Formula	Space group	Method	Bulk modulus B [GPa]
Hg6S3Se2Te	P-4m2	GGA-PBEsol	53
K3Cu3Sb2	R-3m	GGA-PBEsol	23